First-principles data

clean molybdenum (110) surface, MoCl5 adsorbed on a full inhibitor layer of octylphosphonic acid (bound by OctPO3H2 → PC8H18O3* + ½ H2; 5.9 per nm²), in-plane cell area 1.54 nm² by transition-state theory on r2SCAN+rVV10 (remark: not checked against measurements; the adsorbed precursor is ionized, so this holds only at about one per cell; with estimated vibrations) → Arrhenius activation energy of molecular desorption at 400 °C 1.11 eV, log10(A$_{des}$ / s⁻¹) for molecular desorption at 400 °C 16.8, lg(k$_{des}$/s⁻¹), molecular desorption, T = 250 °C 6.1, lg(k$_{des}$/s⁻¹), molecular desorption, T = 400 °C 8.5, lg(k$_{des}$/s⁻¹), molecular desorption, T = 550 °C 10.0
OH-covered wurtzite CoO(0001) (5.7 bridging OH/nm²) as a model for the native oxide on Co, reaction [C6H6N]* + MoO2Cl2 → Cl* + [C6H6N]MoO2Cl at a full inhibitor layer of aniline (bound by aniline + OH* → C6H6N* + H2O; 3.6 per nm²), less one molecule per cell,, in-plane cell area 1.40 nm² by rev-vdW-DF2//r2SCAN+rVV10 (remark: not checked against measurements; other bonds change too; this method nearly closes the oxide's gap) → E(separated products) − E(separated reactants) -0.14 eV
hydroxylated rutile SnO2(110), with 4.7 terminal OH and 4.7 bridging OH per nm², reaction O-[C3H9Si]* + HfCl4 → O-HfCl3* + [C3H9Si]Cl at a full inhibitor layer of (dimethylamino)trimethylsilane (bound by SiMe3(NMe2) + H* → SiC3H9* + C2H7N; 2.3 per nm²), less one molecule per cell,, 1.29 nm² cell by rev-vdW-DF2//r2SCAN+rVV10 (remark: not checked against measurements; from a constrained structure, not a true saddle; sensitive to the slab's thickness) → E$_{TS}$ − E(separated reactants) 1.13 eV, surface reaction barrier starting from the adsorbed state 2.50 eV
a-HfO$_2$ (6.7 OH/nm²), reaction Hf(NO3)4 → Hf(NO3)3* + NO3* at a full inhibitor layer of (dimethylamino)trimethylsilane (bound by SiMe3(NMe2) + H* → SiC3H9* + C2H7N; 2.5 per nm²), 10 Pa gas pressure, 1.19 nm² cell by transition-state theory on optB88-vdW//r2SCAN+rVV10 (remark: not checked against measurements; from a constrained structure, not a true saddle; one patch of a glass that a learned potential made; the top may be a constrained point on the way into the layer; the top of the way in, as none of the reaction's own was located; with estimated vibrations) → Arrhenius activation energy for reaction from the adsorbed state (250 °C) 0.61 eV, log k (base 10, k in s⁻¹) for the surface reaction from the adsorbed state at 250 °C 4.2, lg(k$_{rev}$/s⁻¹), T = 250 °C 5.3, log10 of the one-way (forward) rate per site in s⁻¹ at 250 °C, with no reverse reaction -2.3
bare a-Al$_2$O$_3$, reaction RuCp2 → Ru(C5H5)* + C5H5* (RuCp2 = bis(cyclopentadienyl)ruthenium), in-plane cell area 1.11 nm² by optB88-vdW//r2SCAN+rVV10 (remark: r2SCAN+rVV10 missed its lab check on barriers; a lower path may exist; one patch of a glass that a learned potential made) → E$_{TS}$ − E(separated reactants) 1.16 eV
amorphous MoO$_3$ surface bearing 4.1 OH groups per square nanometer, a model of the native oxide on Mo metal, reaction Hf(MeCp)2Me2 → C14H19Hf* + H* (by C-H scission; Hf(MeCp)2Me2 = dimethylbis(methylcyclopentadienyl)hafnium), in-plane cell area 1.46 nm² by r2SCAN+rVV10 (remark: an unconfirmed saddle; one patch of a glass that a learned potential made) → Bader net atomic charge of the reacting Mo at the saddle point 2.52 e, Bader net atomic charge of the reacting O at the saddle point -1.03 e, Bader net atomic charge of the reacting C at the saddle point -0.89 e, Bader net atomic charge of the reacting H at the saddle point 0.54 e
hydroxyl-covered wurtzite ZnO(0001) (bridging OH coverage 5.6 nm⁻²), reaction Hf(NMe2)4 → Hf(NMe2)3* + NMe2* (Hf(NMe2)4 = tetrakis(dimethylamido)hafnium) at a full inhibitor layer of (dimethylamino)trimethylsilane (bound by SiMe3(NMe2) + H* → SiC3H9* + C2H7N; 2.8 per nm²), 10 Pa gas pressure, 1.44 nm² cell by transition-state theory on HSE06-D3(BJ)//r2SCAN+rVV10 (remark: not checked against measurements; an unconfirmed saddle; in the adsorbed product the ligand only bridges to the surface; the polar slab has an unscreened field; with estimated vibrations) → lg(k$_{rev}$/s⁻¹), T = 250 °C 2.5
clean tungsten (110) surface, reaction C2H5S* + H2 → C2H6S + H* at a full inhibitor layer of diethyl sulfide (bound by Et2S → C2H5S* + C2H5*; 2.7 per nm²), in-plane cell area 1.48 nm² by RPBE//r2SCAN+rVV10 (remark: r2SCAN+rVV10 missed its lab check on layers' densities and losses; the reference surface relaxed to a lower form) → E(separated products) − E(separated reactants) 0.76 eV
clean copper (111) surface, bis(ethylcyclopentadienyl)ruthenium adsorbed on a full inhibitor layer of imidazole (bound by imidazole → C3H3N2* + ½ H2; 6.1 per nm²), 10 Pa gas pressure, 1.48 nm² cell by transition-state theory on r2SCAN+rVV10 (remark: not checked against measurements; with estimated vibrations) → log10 of the equilibrium fractional coverage of the molecular (non-dissociated) precursor state at 250 °C, ignoring its reactions -8.6
pristine TiN(100), reaction Mo(CO)6 → Mo(CO)5* + CO* at a full inhibitor layer of butylphosphonic acid (bound by BuPO3H2 → PC4H10O3* + ½ H2; 5.6 per nm²), less one molecule per cell,, 10 Pa gas pressure, 1.78 nm² cell by transition-state theory on r2SCAN+rVV10 (remark: not checked against measurements; a surface atom is drawn up, over an unknown barrier; from a constrained structure, not a true saddle; its electronic state is in doubt; the final products' energy is unknown; with estimated vibrations) → log10 of the net turnover frequency in s⁻¹ at 150 °C, neglecting competing reactions -62.6, log10 of the net turnover frequency in s⁻¹ at 250 °C, neglecting competing reactions -51.0, log10 of the net turnover frequency in s⁻¹ at 350 °C, neglecting competing reactions -43.1
model SiOCH: methylated a-SiO$_2$, 2.8 Si-CH$_3$ nm⁻², 1.4 OH nm⁻², dicobalt hexacarbonyl tert-butylacetylene adsorbed, in-plane cell area 1.45 nm² by HSE06-D3(BJ)//r2SCAN+rVV10 (remark: not checked against measurements; one patch of a glass that a learned potential made; the slab may have a lower form) → molecular ΔE$_{ads}$ (negative for binding) -0.85 eV
W-terminated WC(0001), bare, reaction Hf(NEtMe)4 → C12H31HfN4* + H* (by C-H scission; Hf(NEtMe)4 = tetrakis(ethylmethylamido)hafnium), 10 Pa gas pressure, 0.88 nm² cell by transition-state theory on optB88-vdW//r2SCAN+rVV10 (remark: r2SCAN+rVV10 missed its lab check on sticking probabilities; a lower, reacted state exists; crowded by its periodic images) → log10 of the net turnover frequency in s⁻¹ at 150 °C, neglecting competing reactions 4.1, log10 of the net turnover frequency in s⁻¹ at 250 °C, neglecting competing reactions 4.1, log10 of the net turnover frequency in s⁻¹ at 350 °C, neglecting competing reactions 4.0, log10 of the net turnover frequency in s⁻¹ at 450 °C, neglecting competing reactions 4.0
(0001)-oriented hexagonal La$_2$O$_3$ with a hydroxyl-terminated surface carrying 10.0 OH sites per nm², reaction [C4H9S]* + MoO2Cl2 → Cl* + [C4H9S]MoO2Cl at a full inhibitor layer of butanethiol (bound by BuSH + OH* → C4H9S* + H2O; 5.8 per nm²), in-plane cell area 1.20 nm² by optB88-vdW//r2SCAN+rVV10 (remark: not checked against measurements; other bonds change too; the slab has a lower form; the surface has many forms, and lower ones may exist) → E(separated products) − E(separated reactants) -0.14 eV
H/Si$_{0.5}$Ge$_{0.5}$(100)-(2×1) (two H per dimer, one on each atom), reaction Si-H* + HfCp(NMe2)3 → Si-NMe2* + HfH(C5H5)(NMe2)2 (HfCp(NMe2)3 = (cyclopentadienyl)tris(dimethylamido)hafnium), in-plane cell area 1.22 nm² by HSE06-D3(BJ)//r2SCAN+rVV10 (remark: not checked against measurements; one random arrangement of the alloy) → adsorbed-product state energy with respect to the isolated reactants -0.45 eV, E(separated products) − E(separated reactants) 0.21 eV, energy required to desorb the gaseous product 0.65 eV
clean ruthenium (0001) surface, reaction TiBr4 → TiBr3* + Br* at a full inhibitor layer of (dimethylamino)trimethylsilane (bound by SiMe3(NMe2) → SiC5H14N* + ½ H2; 1.9 per nm²), 10 Pa gas pressure, 1.57 nm² cell by transition-state theory on r2SCAN+rVV10 (remark: not checked against measurements; from a constrained structure, not a true saddle; the adsorbed precursor is ionized, so this holds only at about one per cell; the inhibitors move aside, over an unknown barrier; the product can fall back, so it assumes a further step that takes 1 s; the top may be a constrained point on the way into the layer; with estimated vibrations) → log10 of the net turnover frequency in s⁻¹ at 250 °C, neglecting competing reactions 4.1, log10 of the net turnover frequency in s⁻¹ at 400 °C, neglecting competing reactions 4.0, log10 of the net turnover frequency in s⁻¹ at 550 °C, neglecting competing reactions 3.2
amorphous Si3N4 with 4.3 NH2 and 4.3 NH per nm², carrying the product of N-H* + MoCp2H2 → N-MoH2(C5H5)* + CpH, reaction MoH2(C5H5)* + H2 → MoH3* + CpH, 10 Pa gas pressure, 1.16 nm² cell by transition-state theory on r2SCAN+rVV10 (remark: not checked against measurements; a lower path may exist; includes a rearrangement of the surface; its edge-sharing tetrahedra may be unusually reactive; one patch of a glass that a learned potential made; the product can fall back, so it assumes a further step that takes 1 s; the slab has a lower form; with estimated vibrations) → log10 of the net turnover frequency in s⁻¹ at 150 °C, neglecting competing reactions -17.1, log10 of the net turnover frequency in s⁻¹ at 250 °C, neglecting competing reactions -16.1, log10 of the net turnover frequency in s⁻¹ at 350 °C, neglecting competing reactions -14.8, log10 of the net turnover frequency in s⁻¹ at 450 °C, neglecting competing reactions -11.9